{"compound": "Na₃Pa₃UN₈", "space_group": "R-3m", "method": "r²SCAN", "m_e* [m_e]": 11.00}